First-principles data

- bare W(110) versus amorphous Si3N4 with 4.3 NH2 and 4.3 NH per nm², initial uptake of bis(tert-butylimido)bis(dimethylamido)molybdenum after the inhibitor bis(dimethylamino)dimethylsilane (100 Pa; a layer with a one-molecule gap in each cell wherever it stays), precursor at 10 Pa: transition-state theory on rev-vdW-DF2//r²SCAN+rVV10 (no better than guessing on published processes) (remark: this method missed its lab check on sticking probabilities; first steps on ideal surfaces, not a film's selectivity; one patch of a glass that a learned potential made; the slab has a lower form; this approach missed its lab check on selectivity; uptake on W(110) may be too high) log10 of the W(110)/Si$_{3}$N$_{4}$ uptake rate ratio at 150 °C 6.9, log10 of the W(110)/Si$_{3}$N$_{4}$ uptake rate ratio at 250 °C 7.3, log10 of the W(110)/Si$_{3}$N$_{4}$ uptake rate ratio at 350 °C 7.6